Relaxed structures from a DFT study of SiHI2 adsorbed on Si-terminated tetragonal WSi2(112) precovered with 8.0 Cl per nm²

They can include metastable forms and reference structures, such as a clean host or a free molecule. Learned potentials proposed many of the starting structures, and made any amorphous part.

A slab (Cl10HI2Si61W24), relaxed in rev-vdW-DF2 with the first 48 atoms held:
98
Lattice="12.8777 0 0 -3.2607 9.6582 0 0 0 25" pbc="T T F"
Si 3.079 3.092 6
Si 9.518 3.092 6
Si -0.154 6.311 6
Si 6.285 6.311 6
Si 3.051 9.531 6
Si 9.49 9.531 6
Si 5.51 2.3 6.67
Si 11.949 2.3 6.67
Si 2.276 5.519 6.67
Si 8.715 5.519 6.67
Si -0.957 8.739 6.67
Si 5.482 8.739 6.67
W 1.479 1.485 7.322
W 7.918 1.485 7.322
W 4.685 4.705 7.322
W 11.124 4.705 7.322
W 1.451 7.924 7.322
W 7.89 7.924 7.322
Si 3.887 0.671 7.973
Si 10.326 0.671 7.973
Si 0.654 3.89 7.973
Si 7.093 3.89 7.973
Si 3.86 7.109 7.973
Si 10.299 7.109 7.973
Si 3.085 3.098 8.643
Si 9.524 3.098 8.643
Si -0.148 6.317 8.643
Si 6.29 6.317 8.643
Si 3.057 9.537 8.643
Si 9.496 9.537 8.643
W 5.493 2.283 9.294
W 11.932 2.283 9.294
W 2.26 5.503 9.294
W 8.699 5.503 9.294
W -0.973 8.722 9.294
W 5.465 8.722 9.294
Si 1.462 1.468 9.946
Si 7.901 1.468 9.946
Si 4.668 4.688 9.946
Si 11.107 4.688 9.946
Si 1.435 7.907 9.946
Si 7.874 7.907 9.946
Si 3.893 0.676 10.616
Si 10.332 0.676 10.616
Si 0.66 3.896 10.616
Si 7.099 3.896 10.616
Si 3.866 7.115 10.616
Si 10.304 7.115 10.616
W 3.065 3.081 11.235
W 6.279 6.306 11.243
W 3.04 9.523 11.242
W 9.536 3.104 11.319
W -0.147 6.309 11.259
W 9.48 9.53 11.262
Si 2.241 5.527 11.892
Si 8.707 5.498 11.902
Si -0.937 8.706 11.912
Si 5.474 8.745 11.867
Si 5.489 2.287 12.019
Si 11.945 2.286 12.037
Si 11.162 4.712 12.595
Si 7.825 1.428 12.731
Si 1.457 1.482 12.713
Si 1.453 7.908 12.702
Si 7.854 7.883 12.736
Si 4.67 4.662 12.75
W 3.884 7.131 13.111
W 10.322 7.131 13.142
W 3.9 0.675 13.214
W 10.329 0.658 13.196
W 7.14 3.943 13.194
W 0.723 3.959 13.199
Si 3.123 3.07 13.8
Si 6.185 6.303 13.82
Si 3.034 9.458 13.849
Si 9.484 9.476 13.83
Si 9.315 2.905 13.929
Si -0.562 5.968 14.282
Si 2.563 5.435 14.472
Si 8.525 5.904 14.495
Si 5.483 8.792 14.491
Si -1.087 8.952 14.528
Si 11.366 1.39 15.316
Cl 0.191 2.845 15.415
Si 4.657 1.421 15.481
Cl 6.296 3.047 15.47
Cl 9.966 3.455 15.963
Cl -0.62 5.9 16.377
Cl 2.74 5.638 16.527
Cl 8.183 6.076 16.548
Cl 5.483 8.547 16.566
Cl -1.371 9.069 16.592
Cl 5.586 0.059 16.796
Cl 3.436 2.422 16.862
Si 11.144 1.104 17.74
H 9.687 1.262 17.991
I -0.62 2.99 18.872
I 8.619 8.734 18.892

A slab (Cl10HI2Si61W24), relaxed in rev-vdW-DF2 with the first 48 atoms held:
98
Lattice="12.8777 0 0 -3.2607 9.6582 0 0 0 25" pbc="T T F"
Si 3.079 3.092 6
Si 9.518 3.092 6
Si -0.154 6.311 6
Si 6.285 6.311 6
Si 3.051 9.531 6
Si 9.49 9.531 6
Si 5.51 2.3 6.67
Si 11.949 2.3 6.67
Si 2.276 5.519 6.67
Si 8.715 5.519 6.67
Si -0.957 8.739 6.67
Si 5.482 8.739 6.67
W 1.479 1.485 7.322
W 7.918 1.485 7.322
W 4.685 4.705 7.322
W 11.124 4.705 7.322
W 1.451 7.924 7.322
W 7.89 7.924 7.322
Si 3.887 0.671 7.973
Si 10.326 0.671 7.973
Si 0.654 3.89 7.973
Si 7.093 3.89 7.973
Si 3.86 7.109 7.973
Si 10.299 7.109 7.973
Si 3.085 3.098 8.643
Si 9.524 3.098 8.643
Si -0.148 6.317 8.643
Si 6.29 6.317 8.643
Si 3.057 9.537 8.643
Si 9.496 9.537 8.643
W 5.493 2.283 9.294
W 11.932 2.283 9.294
W 2.26 5.503 9.294
W 8.699 5.503 9.294
W -0.973 8.722 9.294
W 5.465 8.722 9.294
Si 1.462 1.468 9.946
Si 7.901 1.468 9.946
Si 4.668 4.688 9.946
Si 11.107 4.688 9.946
Si 1.435 7.907 9.946
Si 7.874 7.907 9.946
Si 3.893 0.676 10.616
Si 10.332 0.676 10.616
Si 0.66 3.896 10.616
Si 7.099 3.896 10.616
Si 3.866 7.115 10.616
Si 10.304 7.115 10.616
W 3.073 3.089 11.222
W 6.271 6.304 11.234
W 9.517 3.086 11.269
W -0.133 6.316 11.303
W 3.036 9.524 11.258
W 9.472 9.531 11.253
Si 2.268 5.523 11.911
Si 8.718 5.532 11.876
Si -0.96 8.722 11.912
Si 5.513 2.285 11.996
Si 11.938 2.275 12.041
Si 5.452 8.725 12.012
Si 7.902 1.495 12.723
Si 11.125 4.676 12.655
Si 1.474 7.947 12.681
Si 7.865 7.917 12.745
Si 1.405 1.454 12.76
Si 4.676 4.651 12.755
W 3.865 0.677 13.137
W 10.328 7.132 13.13
W 10.355 0.678 13.248
W 0.726 3.96 13.175
W 7.14 3.972 13.157
W 3.872 7.096 13.211
Si 3.1 3.012 13.757
Si 9.436 3.207 13.794
Si 6.291 6.328 13.795
Si 3.119 9.499 13.84
Si 9.409 9.468 13.897
Si -0.359 6.161 13.973
Si 2.647 5.265 14.522
Si 8.71 5.725 14.496
Si -1.161 9.073 14.572
Si 5.032 1.467 15.095
Si 11.05 2.184 15.121
Cl 6.375 3.168 15.415
Cl 6.023 9.423 15.415
Cl 0.033 3.193 15.498
Si 4.577 7.68 15.505
Cl 0.403 6.889 15.848
Cl 8.847 5.298 16.536
Cl 2.804 4.754 16.569
Cl 5.77 6.45 16.749
Si -1.633 9.496 16.915
Cl 3.334 8.439 17.002
Cl 4.56 1.345 17.096
Cl 10.325 2.309 17.057
H 1.635 1.307 17.175
I 8.885 8.817 17.184
I -0.493 8.431 18.839

A slab (Cl10HI2Si61W24), relaxed in rev-vdW-DF2 with the first 48 atoms held:
98
Lattice="12.8777 0 0 -3.2607 9.6582 0 0 0 25" pbc="T T F"
Si 3.079 3.092 6
Si 9.518 3.092 6
Si -0.154 6.311 6
Si 6.285 6.311 6
Si 3.051 9.531 6
Si 9.49 9.531 6
Si 5.51 2.3 6.67
Si 11.949 2.3 6.67
Si 2.276 5.519 6.67
Si 8.715 5.519 6.67
Si -0.957 8.739 6.67
Si 5.482 8.739 6.67
W 1.479 1.485 7.322
W 7.918 1.485 7.322
W 4.685 4.705 7.322
W 11.124 4.705 7.322
W 1.451 7.924 7.322
W 7.89 7.924 7.322
Si 3.887 0.671 7.973
Si 10.326 0.671 7.973
Si 0.654 3.89 7.973
Si 7.093 3.89 7.973
Si 3.86 7.109 7.973
Si 10.299 7.109 7.973
Si 3.085 3.098 8.643
Si 9.524 3.098 8.643
Si -0.148 6.317 8.643
Si 6.29 6.317 8.643
Si 3.057 9.537 8.643
Si 9.496 9.537 8.643
W 5.493 2.283 9.294
W 11.932 2.283 9.294
W 2.26 5.503 9.294
W 8.699 5.503 9.294
W -0.973 8.722 9.294
W 5.465 8.722 9.294
Si 1.462 1.468 9.946
Si 7.901 1.468 9.946
Si 4.668 4.688 9.946
Si 11.107 4.688 9.946
Si 1.435 7.907 9.946
Si 7.874 7.907 9.946
Si 3.893 0.676 10.616
Si 10.332 0.676 10.616
Si 0.66 3.896 10.616
Si 7.099 3.896 10.616
Si 3.866 7.115 10.616
Si 10.304 7.115 10.616
W 9.492 3.076 11.208
W -0.161 6.303 11.242
W 3.05 9.514 11.249
W 9.481 9.528 11.233
W 3.077 3.091 11.28
W 6.271 6.312 11.288
Si 2.295 5.486 11.84
Si -0.96 8.706 11.886
Si 5.486 8.748 11.887
Si 5.481 2.315 12.016
Si 11.903 2.323 12.003
Si 8.724 5.503 12.027
Si 1.449 1.507 12.697
Si 7.892 1.51 12.716
Si 7.913 7.931 12.694
Si 1.373 7.953 12.718
Si 4.705 4.734 12.789
Si 11.09 4.683 12.82
W 3.875 0.679 13.153
W 10.335 0.701 13.192
W 0.689 3.919 13.181
W 7.153 3.902 13.232
W 3.867 7.179 13.189
W 10.368 7.192 13.177
Si 9.547 3.148 13.816
Si 6.187 6.501 13.833
Si 2.956 9.581 13.816
Si 9.436 9.572 13.778
Si 3.032 3.275 13.863
Si 1.838 5.958 14.152
Si -0.462 6.153 14.302
Si -1.129 9.08 14.463
Si 5.239 9.175 14.5
Si 7.781 5.419 15.125
Si 4.301 1.875 15.256
Cl 0.005 2.829 15.416
Cl 6.274 2.839 15.438
Si 11.04 1.49 15.452
Cl 9.512 6.614 15.473
Cl 3.161 6.543 15.73
Cl -0.434 5.838 16.418
Cl -1.158 8.995 16.547
Cl 5.164 8.958 16.581
Cl 9.84 2.703 16.736
Cl 11.767 0.164 16.906
Cl 7.227 5.367 17.117
Si 3.688 2.019 17.555
H 2.265 1.699 17.821
I 3.985 4.252 18.536
I 5.195 0.401 18.64

A slab (Cl10Si60W24), relaxed in rev-vdW-DF2 with the first 48 atoms held:
94
Lattice="12.8777 0 0 -3.2607 9.6582 0 0 0 25" pbc="T T F"
Si 3.079 3.092 6
Si 9.518 3.092 6
Si -0.154 6.311 6
Si 6.285 6.311 6
Si 3.051 9.531 6
Si 9.49 9.531 6
Si 5.51 2.3 6.67
Si 11.949 2.3 6.67
Si 2.276 5.519 6.67
Si 8.715 5.519 6.67
Si -0.957 8.739 6.67
Si 5.482 8.739 6.67
W 1.479 1.485 7.322
W 7.918 1.485 7.322
W 4.685 4.705 7.322
W 11.124 4.705 7.322
W 1.451 7.924 7.322
W 7.89 7.924 7.322
Si 3.887 0.671 7.973
Si 10.326 0.671 7.973
Si 0.654 3.89 7.973
Si 7.093 3.89 7.973
Si 3.86 7.109 7.973
Si 10.299 7.109 7.973
Si 3.085 3.098 8.643
Si 9.524 3.098 8.643
Si -0.148 6.317 8.643
Si 6.29 6.317 8.643
Si 3.057 9.537 8.643
Si 9.496 9.537 8.643
W 5.493 2.283 9.294
W 11.932 2.283 9.294
W 2.26 5.503 9.294
W 8.699 5.503 9.294
W -0.973 8.722 9.294
W 5.465 8.722 9.294
Si 1.462 1.468 9.946
Si 7.901 1.468 9.946
Si 4.668 4.688 9.946
Si 11.107 4.688 9.946
Si 1.435 7.907 9.946
Si 7.874 7.907 9.946
Si 3.893 0.676 10.616
Si 10.332 0.676 10.616
Si 0.66 3.896 10.616
Si 7.099 3.896 10.616
Si 3.866 7.115 10.616
Si 10.304 7.115 10.616
W 6.273 6.309 11.239
W 3.032 9.511 11.207
W 3.075 3.089 11.274
W 9.523 3.089 11.278
W -0.151 6.313 11.252
W 9.483 9.531 11.255
Si 2.28 5.522 11.883
Si 8.719 5.52 11.872
Si -0.964 8.751 11.87
Si 5.52 2.283 12.007
Si 11.936 2.283 12.037
Si 5.435 8.755 12.01
Si 4.695 4.697 12.727
Si 11.139 4.703 12.709
Si 7.865 7.921 12.718
Si 1.451 1.493 12.774
Si 7.887 1.461 12.832
Si 1.418 7.924 12.768
W 10.313 7.137 13.121
W 3.899 0.654 13.161
W 10.383 0.663 13.248
W 0.715 3.965 13.162
W 7.136 3.967 13.164
W 3.845 7.129 13.197
Si 3.054 3.214 13.832
Si 9.434 3.229 13.821
Si -0.242 6.328 13.826
Si 6.23 6.327 13.799
Si 9.492 9.494 13.846
Si 3.065 9.584 13.81
Si 2.147 5.759 14.499
Si 8.584 5.823 14.471
Si -0.987 8.854 14.498
Si 4.554 1.907 15.149
Si 11.046 2.176 15.12
Cl 6.265 9.23 15.44
Cl 6.356 3.131 15.453
Cl 0.016 3.216 15.478
Si 4.507 7.815 15.481
Cl 8.728 5.683 16.545
Cl 1.948 5.616 16.579
Cl -1.108 8.61 16.57
Cl 5.342 6.451 16.847
Cl 3.295 8.931 16.813
Cl 3.964 1.869 17.12
Cl 10.44 2.145 17.099
